Task: estimate the r2SCAN result for an O atom (bonded to 1 In and 2 Zn; 2.72 Å from the defect) at an O vacancy with one H 4.1 Å away (charge +1; as H on metal; the missing O was bonded to 2 Ga and 1 Zn; the metals nearest to the vacant site are Zn at 2.0 Å, Ga at 2.5 Å, Ga at 3.3 Å, In at 3.6 Å and In at 3.7 Å) in amorphous InGaZnO4 of low density (4.75 g/cm³) (remark: not checked against measurements; a learned potential made the glass; includes a lasting rearrangement of the glass; without the cell's charged background, about 0.2 eV higher per unit of positive charge; with the core hole its sign may differ).
Answer: O 1s binding energy shift in the initial-state approximation, relative to the O mean in the pristine film 0.07 eV and initial-state O 1s core-level binding energy shift relative to the same atom in the defect-free structure 0.31 eV

Q: What does HSE06 give for a Si atom (bonded to 2 O at 1.56 to 1.65 Å, 1 H at 1.81 Å and 1 C at 1.82 Å; 2.2 Å from the defect's centre; 0.8 Å into the amorphous SiO2 from the interface) at an O vacancy (charge +2; 0.6 Å into the amorphous SiO2 from the interface) in a stack of SiO2 on 4H-SiC(11-20) (remark: one small model of the interface)?
A: The q_Si (IAO, ground state) is 1.55 e.

Task: estimate the RPBE//rev-vdW-DF2 result for the reaction Al(CH3CH(CH2)CH3)(dmap)* → Al(CH3CH(CH2)CH3)* + dmap* on Al/Cu-terminated η2-CuAl(001) (axes b < c < a) (dmap: 1-dimethylamino-2-propoxide) (remark: this method puts whole depositions too far uphill).
Answer: ΔE_rxn (species adsorbed separately) 0.23 eV

Q: What does RPBE ΔSCF on r2SCAN+rVV10 geometries give for a C atom (in CH3AlCl; bonded to 3 H and Al) of the adsorbed product of the step AlMe2Cl → AlMeCl* + Me* on clean TiN(100) slab (areal coverage of 0.86 per square nanometer) (remark: not checked against measurements; the program warned about the relaxation's electronic state; the product may have lower forms)?
A: The ΔBE(C 1s) vs. C bonded to 3 H and Al in AlMe2Cl(g) (adsorbate-free surface work function added) is -3.05 eV.

Q: What does RPBE give for Lu2Au2In (P4/mbm, no. 127) (remark: not checked against measurements; the lattice has imaginary phonons at 295 K in one or more functionals)?
A: The Sharvin conductance per unit area through the (001) plane is 0.621 ×10¹⁵ S/m², the Sharvin conductance per unit area through the (100) plane is 0.338 ×10¹⁵ S/m², the Sharvin conductance per unit area through the (110) plane is 0.323 ×10¹⁵ S/m², the Sharvin conductance per unit area through the (101) plane is 0.607 ×10¹⁵ S/m², the Sharvin conductance per unit area through the (111) plane is 0.589 ×10¹⁵ S/m² and the ballistic conductance per area, mean over all planes is 0.476 ×10¹⁵ S/m².

Task: estimate the r2SCAN result for brittle cleavage along a (0001) sheet of Pb solutes occupying Ru lattice sites in ruthenium metal (P63/mmc, no. 194) (1 Pb per 4 primitive in-plane unit cells (planar density 3.95 × 10¹⁴ cm⁻²), electrically neutral cell, cleaved between layers initially 2.13 Å apart, Pb on the relaxed fracture surface) (remark: r2SCAN probably overstates the clean faces' magnetism).
Answer: workfunction (of the face with Pb) 4.21 eV

Task: estimate the PBEsol ΔSCF on r2SCAN geometries result for Y on Al's site next to a vacancy of N in wurtzite AlN (P63mc) (charge +1, atom: Al with 3 N at 1.84 to 1.89 Å, 2.0 Å from the defect) (remark: such values missed their lab check, which had only other elements).
Answer: Al 2p core-electron binding energy shift (ΔCEBE) relative to the pristine lattice 0.56 eV

Task: estimate the r2SCAN+rVV10 result for interstitial hydrogen near the interface between amorphous SiO2 and monolayer MoS2 (7.7 Å into the amorphous SiO2 from interface 2, bonded to 1 O at charge +1, bonded to 1 Si at charge -1, Fermi level at the VBM of monolayer MoS2, against H2 molecules) (remark: one site in one model; not checked against measurements).
Answer: defect formation energy in charge state +1 -0.17 eV, defect formation energy in charge state 0 2.18 eV and defect formation energy in charge state -1 3.27 eV

Q: What does ωB97M-V/SMD//B3LYP-D4 give for Si-C scission of Si(OH)3-CF3 by OH⁻ in water, modelling a low-k film before or after plasma exposure (3 additional explicit H₂O, etchant at 1 mol L⁻¹, associative reaction path) (remark: this method missed its lab check; the change with temperature is unreliable)?
A: The ΔG‡(80 °C, largest rise from reactants or any earlier minimum) is 51.7 kJ mol⁻¹ and the decadic logarithm of the Eyring–Polanyi rate per bond in s⁻¹ at 80 °C with etchant at 1 mol dm⁻³ is 5.2.

Task: estimate the PBEsol on HSE06 geometries result for W on Ga's site in zinc-blende GaAs (F-43m) (charge 0, spin 1/2, about D2d symmetry, nucleus: Ga with 4 As at 2.45 to 2.47 Å, 4.02 Å from the atom with the most spin, mean of 8 alike) (remark: the ground state is unsure; the isotropic part lacks core polarization).
Answer: isotropic hyperfine parameter a(⁶⁹Ga) 20.8 MHz and b(⁶⁹Ga) (axial hf term, A∥ = a + 2b) 1.47 MHz

Q: What does harmonic transition-state theory on r2SCAN+rVV10//rev-vdW-DF2 give for the dissociation of adsorbed Si3H8 into adsorbed SiH3SiHSiH3 and H on the Ni-covered, Si-terminated NiSi2(111) surface (15.6 Ni nm⁻²) (simulation cell of 1.15 nm² in the surface plane) (remark: the same calculation in rev-vdW-DF2 missed its lab check on clean surfaces' barriers; the surface itself rearranges; an adsorbate has partly split; an adsorbed state may be short-lived; the barrier may be far too high, as the path may not begin at the reactant's lowest pose)?
A: The log10 of the site-normalized backward rate constant in s⁻¹ at unit coverages, 300 °C is 10.0.

Q: What does r2SCAN with semicore states give for an In atom (bonded to 6 O at 2.06 to 2.29 Å) in amorphous In-Ga mixed oxide with a molar In-to-Ga ratio of 1:1 (pristine structure from quench run 7) (remark: such values missed their lab check, which had only other elements; a learned potential made the glass)?
A: The indium-115 quadrupolar coupling C_Q is 85 MHz.

Q: What does r2SCAN with semicore states give for an In atom (bonded to 6 O at 2.05 to 2.46 Å) in amorphous phase of In-Ga-Zn-O with 4:1:1 cation stoichiometry (pristine structure from quench run 6) (remark: such values missed their lab check, which had only other elements; a learned potential made the glass)?
A: The indium-115 quadrupolar coupling C_Q is 221 MHz.

Task: estimate the r2SCAN with semicore states result for an O atom (bonded to 2 Ga and 1 Zn at 1.82 to 1.93 Å) in amorphous Ga-Zn mixed oxide with a molar Ga-to-Zn ratio of 1:1 (pristine structure from quench run 4) (remark: such values missed their lab check; a learned potential made the glass).
Answer: C_Q(¹⁷O) 5.67 MHz

Task: estimate the PBEsol result for an SnS-type monolayer of SnGeSe2 (Ge and Se above, Sn and Se below) (relaxed from a polar start) (remark: not checked against measurements).
Answer: effective charge per metal atom averaged over the polar displacement 5.3 e

Q: What does r2SCAN on r2SCAN+rVV10 geometries give for a free-standing (101) film of 8 cation layers cut from polar orthorhombic (Pca21) Hf0.5Zr0.5O2 (polar axis c, Hf and Zr in alternate planes, with 1 NH3 taken up on each face per 37 Å² cell) (remark: not checked against measurements; includes the effect of the field from its faces' net charge; the bare film is only metastable; it may have no barrier to the lower form; only metastable)?
A: The E_ads per NH3 on the clean slab (negative if exothermic) is -1.618 eV.

Task: estimate the r2SCAN+rVV10 result for the band of the bend of SiH bonded to Ge and two Si (2 modes per cell) at the reacting site before the step Br* + H* → HBr(g) (at two bonded surface atoms (Ge-Br and Ge-H)) on otherwise hydrogen-covered silicon (110) face (lateral cell size 1.3 nm²).
Answer: intensity-weighted harmonic frequency ΣI_iω_i/ΣI_i 624 cm-1 and harmonic wavenumber after deuteration (H → D) 472 cm-1

Task: estimate the RPBE on rescaled r2SCAN geometries result for a single F atom inserted into amorphous TaC (in one cell, at the highest saddle of the easiest endless path, with nearby atoms Ta 2.13, Ta 2.16, C 2.27, Ta 2.27, C 2.32, Ta 2.34, Ta 2.67 Å away, without zero-point energy) (remark: not checked against measurements; for H in metallic glasses such barriers are mostly above the measured ones; a learned potential made the glass).
Answer: E_a,perm (per atom, vs. F2 gas) -0.31 eV

Task: estimate the RPBE result for O vacancy close to the GaN(0001)/Al2SiO5 interface (0.8 Å into the amorphous Al2SiO5 from interface 1, the Ga face, (0001), of GaN against Al2SiO5, total charge 0, reaction: the O vacancy + H2 → 2 H on its cations) (remark: one path at one site in one model; not checked against measurements).
Answer: ΔE_TS vs. neutral site + H2(g) 1.77 eV and energy of the final state with respect to the neutral site plus free H2 0.56 eV

Task: estimate the harmonic transition-state theory on r2SCAN+rVV10//rev-vdW-DF2 result for Mo(CH3NCH2)(ads) → Mo(ads) + CH3NCH2(ads) on Mo3Si(110), Si termination, Si precoverage 17.7 nm⁻² (simulation cell of 1.35 nm² in the surface plane) (remark: the same calculation in rev-vdW-DF2 missed its lab check on clean surfaces' barriers; the surface itself rearranges; the barrier may be too high, as the path starts above the reactants' lowest state; the search may have missed a lower arrangement of the layer; only an estimate, as no saddle converged).
Answer: base-10 logarithm of the forward reaction rate constant in s⁻¹ at 200 °C -3.2, base-10 logarithm of the forward reaction rate constant in s⁻¹ at 300 °C -0.2 and base-10 logarithm of the forward reaction rate constant in s⁻¹ at 400 °C 1.9

Task: estimate the transition-state theory with Eckart tunneling on PW6B95-D3(BJ)//ωB97X-D3(BJ) result for the gas-phase protolysis MoOCl3F + HF → MoOCl2F2 + HCl (remark: the same calculation in ωB97M-V missed its lab check on rates).
Answer: decadic logarithm of the reaction rate constant in cm³ per molecule per second at 100 °C in the high-pressure limit -18.0, decadic logarithm of the reaction rate constant in cm³ per molecule per second at 200 °C in the high-pressure limit -17.0, decadic logarithm of the reaction rate constant in cm³ per molecule per second at 300 °C in the high-pressure limit -16.4 and decadic logarithm of the reaction rate constant in cm³ per molecule per second at 400 °C in the high-pressure limit -15.9

Q: What does HSE06 ΔSCF on r2SCAN+rVV10 geometries give for an S atom (in SH; bonded to H, and to Al of the surface; accepting an H bond from O) of reacted H2S (split into SH (on Al) and H (on O)) on (1-102) face of alpha-phase Al2O3, hydroxylated to 4.1 terminally bound and 4.1 bridge-bonded OH per nm² (areal coverage of 0.82 per square nanometer) (remark: its lab check passed, but had no case like this; other products may be lower)?
A: The binding energy E_b of the sulfur 2p3/2 level with respect to the vacuum level of the surface without adsorbates (calibrated to one measured line) is 166.68 eV.

Q: What does DD-r2SCAN give for a Pd dopant on an In site in bixbyite indium sesquioxide (In site in a shell of 6 O, mean radius 2.18 Å, charge states +1 and 0 with net moments of 0 μB and 1 μB respectively) (remark: the host also self-traps holes; such values missed their lab check)?
A: The vertical emission energy for radiative capture of a hole by the defect in charge state 0 is 1.31 eV.

Task: estimate the ωB97M-V/SMD//B3LYP-D4 with 12 explicit outer waters result for the acid dissociation [Ge(C3H2O4)2(H2O)2] ⇌ [Ge(C3H2O4)2(OH)(H2O)]⁻ + H⁺ in water (ligand, in any protonation state: malonate) (remark: this method missed its lab check; the method's mean absolute error on like measurements is 1.6 log units).
Answer: ionisation constant pKa at 25 °C 0.1 and standard Gibbs energy of reaction (Δ_rG°) at 25 °C 0.5 kJ mol⁻¹

Task: estimate the binary-encounter-Bethe (BEB) theory on G0W0 levels//ωB97X-D3(BJ) result for gaseous ZnCl(Me-amd) (name: chloro(N,N'-dimethylacetamidinato)zinc) (remark: not checked against measurements).
Answer: σ_ion (total, electron impact, 10 eV) 0.268 Å², σ_ion (total, electron impact, 12 eV) 1.03 Å², σ_ion (total, electron impact, 15 eV) 3.08 Å², σ_ion (total, electron impact, 20 eV) 7.39 Å², σ_ion (total, electron impact, 30 eV) 13.7 Å² and σ_ion (total, electron impact, 50 eV) 19.4 Å²

Task: estimate the HSE06 on r2SCAN geometries result for cubic BN (F-43m) with Be on 3.12% of the B sites (2.7×10²¹ cm⁻³) (periodic array of neutral dopants, at the undoped r2SCAN lattice, no spin-orbit coupling) (remark: this method missed its lab check).
Answer: optical m* (undoped host, RBA, same hole density p) 0.706 m₀ and bare plasma frequency ω_p of the pristine host under rigid-band p-type doping to the same carrier density 2.28 eV

Q: What does B3LYP-D4/C-PCM give for the TS2 structure for aqueous-phase Si–O scission of Si(OSiH3)(OH)F-OSiH3 (a molecular model of SiO2) by the H2F3⁻ anion (3 further explicit waters, etchant at 1 mol/L, associative path; at this point: H transfer)?
A: The Si–O distance to the leaving group is 1.862 angstrom and the magnitude of the imaginary vibrational frequency is 471 cm-1.

Q: What does r2SCAN on r2SCAN+rVV10 geometries give for one triplet O2 molecule in non-crystalline ZrO2 (lowest-energy site in one cell, centered 2.18 Å from the nearest atom of the pristine glass, shortest O–O contact 2.39 Å) (remark: not checked against measurements; a learned potential made the glass; the search can miss sites where the gas takes an electron or reacts)?
A: The energy of solution from the gas phase (negative if energetically favourable) is 1.03 eV.

Task: estimate the rev-vdW-DF2//r2SCAN+rVV10 result for the reaction NH3(g) → NH2* + H* (dissociative adsorption; NH2 goes to the Ge atom and H to the Sn atom) at the two atoms of one dimer (bare Ge and bare Sn) on bare Ge(001)-2×1 surface (2.56 nm² slab cell) (remark: r2SCAN+rVV10 missed its lab check on barriers).
Answer: activation energy with respect to the adsorbed reactant 1.75 eV, TS energy vs. separated reactants 0.72 eV and activation energy of the reverse reaction 0.99 eV

Q: What does r2SCAN give for Os migration by the interstitial mechanism in MoC (P-6m2)?
A: The osmium Bader net charge in the minimum-energy state is 0.42 e, the magnetic moment of Os in the lowest-energy state is 0 μB, the ground-state relaxation volume is 18.3 Å^3, the nearest osmium-carbon separation in the lowest-energy state is 2.02 angstrom and the nearest osmium-molybdenum separation in the lowest-energy state is 2.33 angstrom.

Task: estimate the r2SCAN+rVV10//rev-vdW-DF2 result for the reaction Ru(acac)2(CO)2* → Ru(acac)(CO)2* + acac* on Al-terminated RuAl(100) precovered with 4.3 C2H5 per nm² (1.61 nm² cell, acac: acetylacetonate) (remark: the same calculation in rev-vdW-DF2 missed its lab check on clean surfaces' barriers; the clean surface was searched harder than the layer; only an estimate, as no saddle converged; it binds differently on the clean surface).
Answer: change in transition-state energy from the clean surface, with both energies relative to the gas 2.34 eV

Task: estimate the HSE06 result for Sc on Ti's site in rhombohedral BaTiO3 (R3m) (remark: not checked against measurements).
Answer: max. stable charge state q 1 e and q_min (lowest stable charge state) -1 e